Li2Ba2PSb in P-6m2, (11-20) surface, 7.0 Å film
functional: LDA
ionisation energy: 3.1 eV

La3Pd5Si in C2/m, Pt substituting for Pd (12-fold site), 1 in 20
functional: r2SCAN+SOC
ΔE$_{sub}$: -0.5 eV

Pb5SSe4 in I4/m, Ge substituting for Pb (next to 2 S and 4 Se), 1 in 15
functional: GGA-PBEsol
ΔE$_{sub}$: 0.8 eV

Pt$_2$NiCu$_9$ intermetallic in Cmmm, orthorhombic, neutral antisite nickel on the copper sublattice (site 2 of 4), cell size N$_{atoms}$ = 24
functional: r²SCAN
average outward breathing displacement of the defect's nearest neighbours: -0.010 Å
maximum displacement of a host atom from its unrelaxed position: 0.015 Å

SrCa3Se4 in Imma
functional: LDA
remark: doubtful: it includes the strain energy of another functional's geometry
formation enthalpy: -2.2 eV/atom

Zr$_2$PtSi$_2$Ge(100) in Pmn2$_1$, orthorhombic, film thickness 4.0 Å
functional: HSEsol
remark: doubtful: it includes the strain energy of another functional's geometry
E$_{surf}$: 1.7 J/m^2

ZrNbNiSi2 in C2/m, (001) surface, 8.2 Å film
functional: HSE06
mean density of states in a window of roughly ±0.2 eV centred on E$_F$: 0.270 states/eV per atom

Zn6S5Te in C2, (100) surface, 11.6 Å film
functional: HISS
calculated direct band gap: 3.371 eV

CuPtBiS3 in P212121, (001) surface, 18.7 Å film
functional: HSE06
E$_{surf}$: 0.2 J/m^2

Ag$_5$Al intermetallic in P4/mmm, tetragonal, neutral antisite aluminum on the silver sublattice (site 3 of 3), cell size N$_{atoms}$ = 24
functional: r²SCAN
mean density of states in a window of roughly ±0.4 eV centred on E$_F$: 0.247 states/eV per atom

BaSi2 in P4332, Se substituting for Si, 1 in 32
functional: B3PW91
remark: doubtful
calculated maximum bandgap in the neighbourhood of the Fermi energy: 0.811 eV
calculated HOMO-LUMO energy gap ΔE$_{HL}$: 0.811 eV
lab value: undoped BaSi2 (orthorhombic BaSi2 type, Pnma): band gap = 1.3 eV (300 K, indirect)

CuSe2Cl in P21/c, sheet, 2 layers
functional: LDA
directionally averaged hole effective mass (harmonic mean): 0.931 m₀

Hg$_4$Zn$_2$Se$_3$Te$_3$ in Pm, monoclinic, gold substitutional on mercury (site 4 of 4), 1-in-8 replacement
functional: r²SCAN
remark: doubtful: the moment doesn't fit the electron count, so bands are partly filled on this k-mesh
M$_{tot}$ per cell: 0.630 μB
maximum local spin moment: 0.100 μB

lithium oxide (LiO) in C2/m, monoclinic
functional: HSE06
lattice parameter a: 5.657 Å
unit cell dimension b: 3.469 Å
c-axis lattice parameter: 3.883 Å
cell angle beta (conventional cell): 112.4 °

Fe$_5$Co$_2$Ni intermetallic in I4/mmm, tetragonal
functional: optPBE-vdW
mean density of states in a window of roughly ±0.4 eV centred on E$_F$: 0.907 states/eV per atom
degree of spin polarisation around E$_F$: -58.76 %
maximum local spin moment: 2.670 μB

TaMo$_3$S$_7$Te in P3m1, trigonal, arsenic substitutional on sulfur (site 1 of 7), 1-in-28 replacement
functional: HSE06+D3(BJ)
mean density of states in a window of roughly ±0.4 eV centred on E$_F$: 0.174 states/eV per atom